crystal	symmetry	case	method	ΔE_sub [eV]
Ba2Cu4GeSb3	C222, #21	Bi dopant on a Sb site (4-fold site), 1 in 9	PET-OMat-S (machine-learned potential)	0.41